When Ir2O6Th (P-31m, trigonal) is calculated with r²SCAN, the formation enthalpy is -1.8 eV per atom.
We ran r²SCAN on Rh2SnY (I4/mmm, tetragonal) and found that its formation enthalpy is -0.8 eV per atom.